Simulation summary

With r2SCAN meta-GGA, we obtain for Al<sub>2</sub>Mn<sub>3</sub>Ta (I4/mmm) a theoretical density of 7.61 g/cm³, a signed distance to the hull of all other phases (positive above) of 21 meV per atom, an atomisation energy per atom of 4.39 eV atom⁻¹ and a N(E<sub>F</sub>) of 0.37 per eV per atom.